{"compound": "YAgSSe", "space_group": "R-3m", "method": "rev-vdW-DF2", "harmonic mean of the directional hole effective masses [m0]": 1.041}
{"compound": "RbAlO2", "space_group": "I-42d", "method": "LDA", "harmonic mean of the directional hole effective masses [m0]": 1.791}
{"compound": "K2PbSn2Se4", "space_group": "C2/m", "method": "r2SCAN+rVV10", "remark": "doubtful", "harmonic mean of the directional hole effective masses [m0]": 0.321}
{"compound": "In2Ga3P4As", "space_group": "Imm2", "method": "r2SCAN", "harmonic mean of the directional hole effective masses [m0]": 0.197}
{"compound": "CsMgTlF4", "space_group": "I4mm", "method": "LDA", "harmonic mean of the directional hole effective masses [m0]": 1.129}
{"compound": "ordered SrSe0.8Te0.2", "space_group": "I4/m", "method": "BEEF-vdW", "harmonic mean of the directional hole effective masses [m0]": 0.443}
{"compound": "Sr2MgBi2", "space_group": "Cmc21", "method": "LDA", "harmonic mean of the directional hole effective masses [m0]": 0.350}
{"compound": "TlNO2", "space_group": "P3121", "method": "PBEsol", "harmonic mean of the directional hole effective masses [m0]": 1.304, "Hill shear modulus [GPa]": 10.19, "modulus of elasticity (Hill average) [GPa]": 27.12, "elastic stiffness coefficient c11 [GPa]": 41.76, "elastic stiffness coefficient c12 [GPa]": 20.31, "elastic stiffness coefficient c13 [GPa]": 18.27}
{"compound": "AgIn2PSe2", "space_group": "I-4m2", "method": "r2SCAN", "harmonic mean of the directional hole effective masses [m0]": 0.143}
{"compound": "ordered Bi3O4I0.5Cl0.5", "space_group": "I4/mmm", "method": "r2SCAN", "harmonic mean of the directional hole effective masses [m0]": 4.588, "E_mix (ref. Bi3O4I and Bi3O4Cl, both P4/mmm) [meV/atom]": 6.942}
{"compound": "ordered Na2AlScTe2.5Se1.5", "space_group": "Cm", "method": "r2SCAN", "harmonic mean of the directional hole effective masses [m0]": 0.380, "E_mix (ref. Na2AlScTe4 and Na2AlScSe4, both P2/m) [meV/atom]": 22.80}
{"compound": "LaCrCl5F", "space_group": "I4mm", "method": "r2SCAN+rVV10", "remark": "doubtful", "harmonic mean of the directional hole effective masses [m0]": 3.491}
{"compound": "RbK2ReO4", "space_group": "I-4", "method": "r2SCAN", "remark": "doubtful", "harmonic mean of the directional hole effective masses [m0]": 5.461}
{"compound": "ordered In0.25Ga0.75Te0.25Se0.75", "space_group": "Cm", "method": "SCAN+rVV10", "harmonic mean of the directional hole effective masses [m0]": 0.298}
{"compound": "AlSiO3", "space_group": "P-31m", "method": "vdW-DF2", "harmonic mean of the directional hole effective masses [m0]": 0.883}
{"compound": "LaCuO3", "space_group": "Pbcm", "method": "PBEsol", "remark": "doubtful", "harmonic mean of the directional hole effective masses [m0]": 2.062}